crystal; symmetry; case; method; result
CoNi2Cu; P4mm; -; EAM (force field); K0 164 GPa
NiPt; -; (110) film, about 8 Å thick ({100} on the underlying cubic axes), with Sn for the outermost Pt; GGA-PBE; computed bandgap energy 0.00 eV
ScInAl₂N₄; #6; neutral nitrogen vacancy defect (VN) (next to 1 Al, 2 In and 1 Sc), periodic cell with 32 atoms; GGA-PBE; "average outward displacement of the defect's nearest neighbors 0.013 Å; largest host-atom relaxation distance 0.432 Å"
Pt₃IrSi₄; #8; -; WC; computed bandgap energy 0.00 eV